Compound; Space group; Case; Functional; Result
Be2PdBr6; No. 14; -; optB86b-vdW; "density 4.25 g/cm3; energy relative to competing phases 32 meV atom⁻¹"
Mn2CrWO6; No. 1; -; r²SCAN+U; theoretical E_gap 1.73 eV
Co3Mo8N12; No. 162; -; DFT (r2SCAN); volume per atom 9.9 Å^3/atom
Co2Pd5GaS2; No. 139; -; a learned potential, on a structure that the potential relaxed and DFT didn't; "MLIP-relaxed volume (no DFT relaxation) 13.83 Å^3/atom; formation energy from a machine-learning potential on its own relaxed structure without DFT relaxation -0.361 eV per atom; MLIP energy above competing phases (MLIP-relaxed structure, no DFT relaxation) 90 meV atom⁻¹"
Mg2HfRh3; No. 164; -; r²SCAN+DMFT at 600 K with a fixed double counting; magnetic-ion contribution to the states at the poorer edge of the DMFT gap (0 if there is no gap or a wide band sets it) 0.00 %
ZrN2O5; No. 3; -; r²SCAN+rVV10; volume per atom 16.5 Å^3/atom
Mn4Rh3Pt; No. 166; (01-15)-oriented surface; DFT (r2SCAN); E_vac − EF 4.22 eV
Zr4V3CrAs4; No. 11; -; PBEsol+DMFT at 600 K with a fixed double counting, paramagnetic; "paramagnetic DMFT band gap 0.0 eV; instantaneous on-site magnetic moment m_inst (DMFT) 3.11 μ_B; DMFT local moment m_loc on long timescales 2.55 μ_B"
MgVMo3N6; P-6c2; (11-20) surface; DFT (r2SCAN); surface energy per unit area 2.42 J/m2
BiNbSbSe6; P1; -; r²SCAN+rVV10; "density 6.20 g/cm3; energy relative to competing phases 75 meV atom⁻¹; cohesive energy 3.63 eV per atom; D(EF) 0.10 per eV per atom"
V3Mn3C4; No. 12; -; DFT (r2SCAN); volume per atom 10.2 Å^3/atom
AgZn2GaS4; Pmn21; -; hybrid DFT (HSE06); theoretical E_gap 2.90 eV